Simulation summary

With PBEsol, we obtain for P42/nmc-phase ZrO2 whose cation sites are 3.12% Ba and whose O sites are 1.56% vacant, the vacancies compensating the dopant (on a (111) polar-phase template at -3% epitaxial strain, in its own energetically favored orientation, one Zr31BaO63 quasirandom configuration) (remark: not checked against measurements; the tetragonal cell is distorted, and is tetragonal only on average) an ε∞ (mean) of 5.33.
With ωB97M-V//ωB97X-D3(BJ), we obtain for gaseous Bi(NMe2)3 (name: tris(dimethylamido)bismuth) a ΔE_relax (cation, neutral geometry → cation geometry) of -0.48 eV.
Calculations on orthorhombic calcium platinum antimonide (CaPtSb) (Pnma, orthorhombic) (lattice parameters b < a < c) with r2SCAN yield a cell length a of 7.378 Å, a b lattice parameter of 4.597 Å and a cell parameter along the c axis of 7.901 Å.
Calculations on the reaction Ru(cymene)(chd)* → Ru(cyclo[C(CH(CH3)2)CHCHC(CH2)CHCH])(chd)* + H* on Ru(0001) precovered with 5.0 H per nm² (1.59 nm² cell, chd: 1,3-cyclohexadiene, cymene: p-cymene) with RPBE//rev-vdW-DF2 (remark: the search may have missed a lower arrangement of the layer) yield a transition-state destabilisation relative to the clean surface, both energies referenced to the gas (positive = less stable) of 0.13 eV.
With LDA, we obtain for KTaO3 perovskite (+1% biaxial strain in the (001) film plane, Amm2 symmetry, axes of the pseudocubic cell with a ≤ b) (remark: not checked against measurements) a mean Ta polar displacement along the a axis of 0.037 Å, a site-averaged Ta polar displacement δb of 0.037 Å and a mean Ta polar displacement along the c axis of 0.000 Å.
With r2SCAN, we obtain for H at an interstitial site in amorphous In-Ga oxide (In:Ga = 3:1 at. ratio) (180-atom supercell, sample 1, EF at the CBM, referenced to ½H2) (remark: a learned potential made the glass; not checked against measurements) a formation energy of the most favorable site in the +1 charge state of -1.55 eV and a minimum formation energy across sites in the -1 charge state, excluding non-hydride configurations at -1 of 1.04 eV.
With BEEF-vdW on rev-vdW-DF2 geometries, we obtain for an ordered monolayer of the alcohol C12H26O (R-OH → RO* + H*, R = dodecyl, H* on a surface anion) on bare anatase TiO2(101) (5.17 molecules per nm², 2 per cell) (remark: this kind of calculation missed its lab check; such changes were mostly too negative; protons moved, so the layer isn't quite the equation's product) a WF shift vs. uncoated substrate (flat-band vacuum-level step) of -1.76 eV.
With r2SCAN-D4//PBE0-D3(BJ), we obtain for the gas-phase reaction SiMe2(NMe2)2 → SiMe(NMe2)2 + Me a BDE at 298 K of 351.5 kJ mol⁻¹.